r²SCAN ΔSCF on r²SCAN+rVV10 geometries gives a C atom (in C8H13Pt; bonded to H, 2 C and Pt; one of 4 alike) of the adsorbed product of the step Pt(MeCp)Me3 → Pt(MeCp)Me2* + Me* on pristine rhodium (111) substrate (θ = 1.01 nm⁻²) (remark: its lab check passed, but had no case like this; the product may have lower forms; a charge-transfer final state, so the main line may lie higher) a core-level C 1s binding energy (from the Fermi level, calibrated to one measured line) of 284.23 eV. TASK predicts that interstitial O near the interface of amorphous Al2O3 on amorphous In3GaZn2O8 (2.3 Å into the amorphous Al2O3 from interface 1, bonded to 2 O at charge +2, bonded to 1 Al + 1 In + 1 Zn at charge -2) (remark: one site in one model; shallow levels aren't counted; the defect moves or rebonds away from this site; its depth differs with its charge) has a stable charge with the Fermi level at the VBM of amorphous In3GaZn2O8 of 1 e and a stable charge with the Fermi level at the CBM of amorphous In3GaZn2O8 of -2 e. HSE06 hybrid DFT gives Ta on Ge's site in Ge4Se3S (P-1) (an ordered alloy, on the 2i site with 1 S + 2 Se neighbours at a mean 2.53 Å) (remark: spin-orbit coupling matters here, and is left out; less sure for a partly filled d or f shell; a charge may not be stable) a transition level above valence band (+3/+2) of 0.09 eV, a transition level below conduction band (+3/+2) of 1.37 eV, a transition level above valence band (-1/-2) of 1.40 eV and a transition level below conduction band (-1/-2) of 0.06 eV. r²SCAN+rVV10 gives vacancy-compensated Tm-doped Hf$_{0.5}$Zr$_{0.5}$O$_2$ (monoclinic, P21/c) with 6.25% Tm on cation sites and 1.56% vacancies on O sites (unstressed, disorder represented by a single Hf$_{15}$Zr$_{15}$Tm$_2$O$_{63}$ quasirandom cell) a monoclinic angle of 99.2 degrees and a volume per cation site of 35.05 Å³. r2SCAN meta-GGA predicts that the N$_{\mathrm{Ge}}$-Sn$_{\mathrm{Ge}}$ associate in α-Ge (at the measured lattice, charge -1, Cs symmetry, atom: the defect's N, with 2 Ge and 1 Sn as neighbours) (remark: the structure may be metastable in r2SCAN) has an on-site force constant (stiffest axis, with all other atoms held) of 18.6 eV/Å², an on-site force constant (middle axis, with all other atoms held) of 14.1 eV/Å² and an on-site force constant (softest axis, with all other atoms held) of 1.59 eV/Å². a mean-field microkinetic model on RPBE//rev-vdW-DF2 (worse than guessing on published processes) predicts that thermal ALD of NiSi on Ni/Si-terminated NiSi(010) (axes b < a < c) from Ni(EtCp)2, then SiH3Cl (doses: 10 Pa for 2 s then 100 Pa for 10 s, with 5 s purges) (remark: this model missed its lab check; may include a sideways shift of the top layer, which this method favours; growth from the precursor alone may be false; the model has no sink for the precursor's carbon, so any that stays limits growth; no growth of NiSi; that may be false, as this functional puts deposition too far uphill) has a net Ni growth per cycle (100 °C) of 0.00 atoms/nm², a net Si growth per cycle (100 °C) of 0.00 atoms/nm², a net Ni growth per cycle (200 °C) of 0.00 atoms/nm², a net Si growth per cycle (200 °C) of 0.00 atoms/nm², a net Ni growth per cycle (300 °C) of 0.00 atoms/nm² and a net Si growth per cycle (300 °C) of 0.00 atoms/nm². rev-vdW-DF2 gives the band of the Si-N stretch of NH2 bonded to Si (mixed with the motion of the slab's own bonds; 5 modes per cell) at the reacting site before the step N-H* + Hf(NMe2)4 → N-Hf(NMe2)3* + HNMe2 on β-Si$_3$N$_4$(0001) surface terminated with 6.0 NH$_2$ and 6.0 NH per nm² (cell covering 1.5 square nanometres) (remark: such values missed their lab check in r2SCAN+rVV10) a harmonic wavenumber (intensity-weighted mean) of 809 cm-1. r2SCAN meta-GGA gives H_i in a-InGaSnZnO (In:Ga:Sn:Zn = 2:1:1:2) (In–H–In bridge in charge state -1, bonds of 1.88 and 1.88 Å, min. H···O separation 2.61 Å) (remark: a learned potential made the glass; this method's wavenumbers just missed their lab check) a highest harmonic wavenumber of H of 1549 cm-1. PBEsol on HSE06 geometries predicts that a Si vacancy (charge -3; spin moment 1 μB; 3.8 Å into the 4H-SiC from the interface at the C face (000-1) of 4H-SiC; nearest its centre are C at 2.0 Å, C at 2.1 Å and C at 2.1 Å) in a stack of SiO$_2$/4H-SiC structure with polar interfaces (remark: atoms' shifts narrowly missed their lab check; one small model of the interface) has an initial-state C 1s binding-energy shift caused by the defect (one atom 2.0 Å from the defect's centre) of -2.61 eV, an initial-state C 1s binding-energy shift caused by the defect (one atom 2.1 Å from the defect's centre, the 3rd highest in value of 3 sorts there) of -2.64 eV, an initial-state C 1s binding-energy shift caused by the defect (one atom 2.1 Å from the defect's centre, the 2nd highest in value of 3 sorts there) of -2.54 eV, an initial-state C 1s binding-energy shift caused by the defect (one atom 2.1 Å from the defect's centre, the highest in value of 3 sorts there) of -1.38 eV, an initial-state Si 2p binding-energy shift caused by the defect (mean over 2 atoms 3.0 Å from the defect's centre, the 3rd highest in value of 3 sorts there) of -1.58 eV and an initial-state Si 2p binding-energy shift caused by the defect (mean over 4 atoms 3.0 Å from the defect's centre, the 2nd highest in value of 3 sorts there) of -1.51 eV. LAK on r²SCAN geometries gives the nearest metal to an H on metal at an O vacancy holding two H (charge 0) in In-Zn-O in the amorphous phase (In:Zn at. ratio 2:1) (remark: such values missed their lab check; a learned potential made the glass; some sites include a lasting rearrangement of the glass) a size of the quadrupole coupling C_Q of ⁶⁷Zn (mean over 4 sites where that is Zn) of 24.6 MHz, a size of the quadrupole coupling C_Q of ⁶⁷Zn (lowest of 4 sites where that is Zn) of 16.5 MHz, a size of the quadrupole coupling C_Q of ⁶⁷Zn (highest of 4 sites where that is Zn) of 31.7 MHz and a scatter (1σ) of the size of the quadrupole coupling C_Q of ⁶⁷Zn (over 4 sites where that is Zn) of 7.2 MHz. RPBE on rescaled r²SCAN geometries gives a suspended 1.06 nm diameter [001]-oriented nanowire of tetragonal Al$_3$Ti (I4/mmm) (Al3Ti-type (D022), 48 atoms per axial period, composition Al$_{36}$Ti$_{12}$) (remark: not checked against measurements; partly reconstructed from the ideal cut) an excess energy over the bulk crystal (0 K) of 0.634 eV/atom and an excess energy per nominal surface area (0 K) of 1.67 J/m². RPBE predicts that sulfur substituted for silicon at the (103)[010] symmetrical tilt grain boundary in C11b-structured WSi$_2$ (Γ = 1/1.00 atoms/nm²) (remark: not checked against measurements) has a segregation energy from a substitutional site in bulk WSi2 (negative if bound) (most stable site) of -0.85 eV. harmonic transition-state theory on RPBE//rev-vdW-DF2 predicts that the reaction CoCl2* → CoCl* + Cl* on Al/Co-terminated CoAl(110) precovered with 17.6 Co per nm² (0.91 nm² cell) (remark: the barrier may be too high, as the path starts above the reactants' lowest state; may include the slab's own magnetism) has a log10 of the reaction probability per collision from the gas (300 °C) of 0.0. r²SCAN+rVV10 predicts that a C atom (in CH3O3S, which has no bond to the surface; bonded to 3 H and S) of reacted MeSO3H (split into CH3O3S (with no bond to the surface) and H (on N)) on amorphous Si$_2$N$_2$O with surface densities of 1.7 NH$_2$, 3.4 OH and 3.4 NH per nm² (θ = 0.85 nm⁻²) (remark: one small patch, and a learned potential made the glass; the surface is metastable, as it has a lower form; other products may be lower) has a bond length C-H of 1.09 Å, a bond length C-S of 1.77 Å and a height above the adsorbate-free surface's top heavy atom of 2.6 Å. PBE0-D3(BJ)//ωB97X-D3(BJ) gives the gas-phase protolysis MoO2(acac)2 + H2O2 → MoO2(acac)(OOH) + Hacac (Hacac: acetylacetone (enol), acac: acetylacetonate) (remark: the same calculation in ωB97M-V missed its lab check on activation energies; the saddle lies below the separated products) an activation enthalpy at 298 K (from separated reactants, singlet path) of -6.6 kJ/mol. transition-state theory on RPBE//r²SCAN+rVV10 predicts that the reaction WF6 → WF5* + F* (dissociative adsorption) on clean iridium (111) surface (cell cross-section 1.02 nm² parallel to the surface) (remark: r2SCAN+rVV10 missed its lab check on barriers; the saddle may be that of another motion) has a log10 of the rate of crossing the barrier in s⁻¹ (from the gas at 1 Torr, per free site, 100 °C) of -23.4, a log10 of the rate of crossing the barrier in s⁻¹ (from the gas at 1 Torr, per free site, 200 °C) of -18.2, a log10 of the rate of crossing the barrier in s⁻¹ (from the gas at 1 Torr, per free site, 300 °C) of -14.8 and a log10 of the rate of crossing the barrier in s⁻¹ (from the gas at 1 Torr, per free site, 400 °C) of -12.3.